DFT results

| Crystal | Case | Method | Remark | Mean formation energy per adsorbate (1.1 per nm², against Co(s), CH4(g) and H2(g)) [eV] | Mean formation energy per adsorbate (3.3 per nm², against Co(s), CH4(g) and H2(g)) [eV] | Mean formation energy per adsorbate (4.4 per nm², against Co(s), CH4(g) and H2(g)) [eV] |
|---|---|---|---|---|---|---|
| adlayer of CoCp on Al/Co-terminated CoAl(110) | 0.91 nm² cell | rev-vdW-DF2 | not checked against measurements | 4.89 | 5.18 | 5.46 |